Task: estimate the r2SCAN molecular dynamics result for the recoil ejection of F from the surface of Si(100)-(2×1) with F-saturated dimers (1 F on each dimer Si) (kick 50° from the outward normal at a random open azimuth to the F atom, which has 1 F-Si bond to the surface and is outermost, 1.18 nm² cell at 0 K) (remark: this method missed its lab check on differences between elements' cohesive energies).
Answer: threshold recoil energy 8.75 eV and ratio of the threshold recoil energy to the frozen-atom removal energy 1.53

Q: What does scalar-relativistic r2SCAN give for an isolated I⁰–Ba⁰ atom pair (lowest electronic state found, the interaction energy over the bare nuclei's repulsion) (remark: not checked against measurements)?
A: The screening function (2.4 Å apart) is -5.16e-05 and the screening function (2.6 Å apart) is -0.000169.

Q: What does r2SCAN+rVV10 give for a bilayer of α-In2Se3 (fourfold side down) on α-In2Se3 (fourfold side up) midway between AcBbA BcCaB and AcBbA CaAbC stacking (sites lettered from the bottom, anions in capitals, in an applied vertical field D/ε0, positive upward, atoms held fixed) (remark: not checked against measurements)?
A: The energy relative to AcBbA BcCaB stacking at -2 V/nm is 19.87 meV per unit cell, the energy relative to AcBbA BcCaB stacking at -1 V/nm is 19.92 meV per unit cell, the energy relative to AcBbA BcCaB stacking at -0.4 V/nm is 19.93 meV per unit cell, the energy relative to AcBbA BcCaB stacking at 0 V/nm is 19.93 meV per unit cell, the energy relative to AcBbA BcCaB stacking at 0.4 V/nm is 19.92 meV per unit cell and the energy relative to AcBbA BcCaB stacking at 1 V/nm is 19.91 meV per unit cell.

Q: What does HSE06 on r2SCAN geometries give for a Zn atom (with a share of the trapped electrons; neighbours O at 1.94, 2.04 and 2.42 Å; nearest metal Ga at 2.49 Å; 1.68 Å from the defect) at an O vacancy (charge 0; the missing O was bonded to 1 Ga and 2 Zn; nearest metals Zn at 1.7 Å, Ga at 1.9 Å, Zn at 2.5 Å, Zn at 3.3 Å and Ga at 3.8 Å) in low-density amorphous structure of InGaZnO₄ at 5.53 grams per cubic centimetre (remark: such values missed their lab check; a learned potential made the glass; it may ionize in a larger cell)?
A: The quadrupole coupling C_Q of ⁶⁷Zn is 43.4 MHz and the field-gradient asymmetry η is 0.36.

Q: What does r2SCAN on r2SCAN+rVV10 geometries give for a surface Ru atom (bonded to 9 Ru, and to 2 C of the adsorbate; 0.1 Å above the adsorbate-free surface's top heavy atom) beside intact adsorbed acetylacetone (enol) on pristine ruthenium (0001) substrate (coverage 0.99 per nm²)?
A: The Bader charge of Ru (ground state) is 0.07 e and the Bader charge of Ru (with the core hole, counting its charge) is -0.21 e.

Task: estimate the optB88-vdW on rev-vdW-DF2 geometries result for an ordered monolayer of the thiol C12H26S (R-SH → RS* + H*, R = dodecyl, H* on a surface anion) on bare monoclinic HfO₂(001) substrate (2.53 molecules per nm², 2 per cell) (remark: not checked against measurements; includes a rearrangement of the surface).
Answer: reaction energy per molecule (from the uncoated surface and the gas, negative if favourable) -2.86 eV

Q: What does PBE0-D3(BJ)//ωB97X-D3(BJ) give for the gas-phase dissociative ionization e⁻ + ZnH(iPr) → Zn(iPr) + H⁺ + 2 e⁻ (remark: not checked against measurements)?
A: The thermochemical threshold energy at 0 K is 16.72 eV.

Task: estimate the ωB97M-V//r2SCAN+rVV10 result for the reaction O-[C3H9Si]* + RuCp2 → O-Ru(C5H5)* + [C3H9Si]C5H5 (RuCp2 = bis(cyclopentadienyl)ruthenium) at a full inhibitor layer of (dimethylamino)trimethylsilane (bound by SiMe3(NMe2) + H* → SiC3H9* + C2H7N; 2.8 per nm²) on a-SiO₂ with an OH site density of 4.1 sites/nm² (1.45 nm² cell) (remark: not checked against measurements; one patch of a glass that a learned potential made; the slab has a lower form).
Answer: reaction energy (from the separated reactants to the adsorbed products) 2.48 eV and reaction energy (from the separated reactants to the separated products) 3.71 eV

Task: estimate the PBE0-D3(BJ) on r2SCAN+rVV10 geometries result for the reaction Si-O + HF → Si-F + H-O of one molecule with one Si-O bond in vitreous Hf₂Si₂O₅N₂ (at one 1.68 Å bond picked as typical, with the attacked Si bonded to 2 O and 2 N, and the leaving O to 1 Si and 2 Hf at angles of 92° and 127° to the bond) (remark: a learned potential made the glass).
Answer: calculated gap of the cell at Γ (before the molecule comes) 4.85 eV and calculated gap of the cell at Γ (with the molecule beside it, before it reacts) 4.90 eV

Task: estimate the PBEsol result for the band of the antisymmetric P-H stretch of PH2 bonded to Ge (one mode per cell) at the reacting site after the step PH3(g) → PH2* + H* (at two bonded surface atoms (bare Ge and bare Ge)) on Ge(110) surface with all other sites capped by H (1.4 nm² cell) (remark: not checked against measurements; the product may have lower forms).
Answer: infrared intensity (per cell, field normal to the surface) 0.0 km/mol

Task: estimate the PBEsol on rescaled r2SCAN geometries (VASP) result for substitutional Zr on the In site at the (111) intrinsic stacking fault in InSb [F-43m] (charge +1, relative to its site in the bulk on the polar fault's lower-energy side) (remark: not checked against measurements; uncertain by about 0.005 eV from the potential step across the fault).
Answer: site energy (0.5 Å from the fault's middle towards the cation face, in hexagonal stacking) -0.131 eV and site energy (3.3 Å from the fault's middle towards the anion face, in hexagonal stacking) -0.086 eV

Task: estimate the ωB97M-V//r2SCAN+rVV10 result for O2 adsorbed on amorphous Al2O3 with 7.2 OH per nm² (coverage 0.90 per nm², intact) (remark: not checked against measurements; one small patch, and a learned potential made the glass; the surface is metastable, as it has a lower form).
Answer: adsorption energy (negative if bound) -0.20 eV

Task: estimate the r2SCAN result for SnO2 (P42/mnm) with H on 3.12% of the O sites (1.7×10²¹ cm⁻³) (periodic array of neutral dopants, at the undoped r2SCAN lattice, site symmetry mm2) (remark: not checked against measurements).
Answer: mean nearest-neighbor distance of H 2.133 Å, shortest nearest-neighbor distance of H 2.086 Å, longest nearest-neighbor distance of H 2.157 Å, displacement of H from the lattice site 0.02 Å and mean nearest-neighbor distance of the replaced atom in the undoped host 2.064 Å

Q: What does r2SCAN give for Mg on Zr's site next to interstitial H in monoclinic ZrO2 [P21/c] (charge -1, C1 symmetry, local vibrational mode: the highest of 2, mainly a stretch of O-H)?
A: The share of the mode's kinetic energy (on the defect's H) is 0.94 and the share of the mode's kinetic energy (on an O 0.99 Å from the defect's H) is 0.06.

Task: estimate the PBE0-D3(BJ)//ωB97X-D3(BJ) result for the gas-phase ion-pair formation e⁻ + Zr(MeCp)2Me → Zr(MeCp)2⁺ + CH3⁻ + e⁻ (remark: not checked against measurements).
Answer: thermochemical threshold energy at 0 K 7.96 eV

Q: What does DLPNO-CCSD(T)/CBS//B3LYP-D4 plus ωB97M-V/SMD solvation with no outer waters give for the aqueous equilibrium [TiO(H2O)5]²⁺ + NH2OH ⇌ [Ti(NH2O)(OH)(H2O)4]²⁺ + H2O (ligand, in any protonation state: hydroxylamine) (remark: not checked against measurements, and ωB97M-V/SMD's mean absolute error on binding constants is 8.1 log units)?
A: The log10 of the equilibrium constant at 25 °C is 0.9.

Q: What does transition-state theory on optB88-vdW//r2SCAN+rVV10 give for the reaction HfCl4 → HfCl3* + Cl* at a full inhibitor layer of butanoic acid (bound by nPrCOOH → C4H7O* + O* + ½ H2; 4.0 per nm²), less one molecule per cell, on bare W(110) (1.48 nm² cell, gas at 10 Pa) (remark: not checked against measurements; from a constrained structure, not a true saddle; the inhibitors move aside, over an unknown barrier; the product can fall back, so it assumes a further step that takes 1 s; with estimated vibrations)?
A: The log10 of the net rate per site in s⁻¹, ignoring competing reactions (150 °C) is 3.4, the log10 of the net rate per site in s⁻¹, ignoring competing reactions (250 °C) is 2.9 and the log10 of the net rate per site in s⁻¹, ignoring competing reactions (350 °C) is 2.5.

Q: What does rev-vdW-DF2 give for an ordered monolayer of the silanetriol C11H26O4Si (O-H* + R-Si(OH)3 → O-Si(OH)2R* + H2O, R = 11-hydroxyundecyl) on β-Si₃N₄(0001) with OH at 6.0 × 10¹⁴ cm⁻² and NH at 6.0 × 10¹⁴ cm⁻² (remark: not checked against measurements; the silanes aren't cross-linked; a small difference, which magnifies errors)?
A: The reaction energy per added molecule (on going from 2.00 to 4.00 per nm², negative if favourable) is -0.9 eV.

Task: estimate the HSE06 on r2SCAN geometries result for an O atom (bonded to 2 Ga and 1 Zn; 3.32 Å from the defect) at an O vacancy (charge +2; the missing O was bonded to 1 Ga and 2 Zn; nearest metals Zn at 2.4 Å, Zn at 2.6 Å, Ga at 2.8 Å, Ga at 3.4 Å and Ga at 3.4 Å) in amorphous In-Ga-Zn oxide (In:Ga:Zn = 1:3:2) (remark: such values missed their lab check; a learned potential made the glass).
Answer: quadrupole coupling C_Q of ¹⁷O 5.25 MHz

Task: estimate the RPBE ΔSCF on r2SCAN+rVV10 geometries result for a Cl atom (bonded to Al and 2 Ru of the surface; one of 2 alike) of reacted PCl3 (split into P (on Al and Ru) and 3 × Cl (on Al and Ru)) on bare RuAl(110) (coverage 1.00 per nm²) (remark: not checked against measurements; other products may be lower).
Answer: core-level Cl 2p3/2 binding-energy shift (relative to Cl bonded to P in gaseous PCl3, after adding the adsorbate-free surface's work function) -2.85 eV

Q: What does HSE06 give for a Mo(Be) center in wurtzite BeO?
A: The distance from the Mo atom to its nearest neighbour, O (charge +4) is 1.76 Å, the displacement of the Mo atom from the lattice site (charge +4) is 0.22 Å, the distance from the Mo atom to its nearest neighbour, O (charge +3) is 1.76 Å, the displacement of the Mo atom from the lattice site (charge +3) is 0.28 Å, the distance from the Mo atom to its nearest neighbour, O (charge +2) is 1.86 Å and the displacement of the Mo atom from the lattice site (charge +2) is 0.25 Å.

Task: estimate the PW6B95-D3(BJ)//ωB97X-D3(BJ) result for the reactant complex of the gas-phase ligand exchange AlH(CH3)2 + AlI3 → Al(CH3)2I + AlHI2 (singlet) (remark: not checked against measurements).
Answer: enthalpy at 298 K relative to the separated reactants -106.4 kJ/mol

Task: estimate the PBE0-D3(BJ)/SMD//B3LYP-D4 result for aqueous Ge-H bond oxidation with AcOOH as the oxidant in the Ge(SiH₃)F₂-H cluster used to model SiGe (3 further explicit waters, etchant at 1 mol/L, multistep oxidation) (remark: this method missed its lab check; ωB97M-V's barriers for Ge and SiGe are far above those from measured etch rates).
Answer: Gibbs energy barrier at 25 °C (largest rise from the reactants or any minimum reached first) 115.2 kJ/mol and log10 of the Eyring rate per bond in s⁻¹ (25 °C, 1 mol/L of etchant) -7.4

Q: What does LAK give for Lu₃Ni₈Al [P6₃/mmc] (r2SCAN structure)?
A: The product ρλ of resistivity and mean free path (constant mean free path, along a) is 25.3 ×10⁻¹⁶ Ω m², the product ρλ of resistivity and mean free path (constant mean free path, along c) is 12.5 ×10⁻¹⁶ Ω m² and the product ρλ of resistivity and mean free path (constant mean free path, from the conductivity's mean over directions) is 18.9 ×10⁻¹⁶ Ω m².